DFT results

With r2SCAN+rVV10, we obtain for InAg₂AsTe₄ in I4̄, No. 82 a band gap pressure coefficient of 5.2 meV/GPa, a computed slope of Eg versus the natural logarithm of volume of -0.23 eV, a computed direct band gap deformation potential ∂Eg,dir/∂ln V of 2.07 eV and a bulk modulus of elasticity of 44.0 GPa.

With r²SCAN, we obtain for β-trilithium phosphate a band gap pressure coefficient of 84.5 meV/GPa, a computed slope of Eg versus the natural logarithm of volume of -6.53 eV, a computed direct band gap deformation potential ∂Eg,dir/∂ln V of -6.66 eV and a bulk modulus of elasticity of 77.3 GPa.

With r²SCAN, we obtain for BaMg2F8 in C2/m a distance between nearest fluorine atoms of 1.42 Å, a distance between the nearest magnesium and fluorine atoms of 1.97 Å and a distance between the nearest barium and fluorine atoms of 2.79 Å.

With r²SCAN, we obtain for Co₄NbTa in F4̄3m, No. 216 an avg. spin mag. moment per Co (own + induced) of 1.61 Bohr magnetons.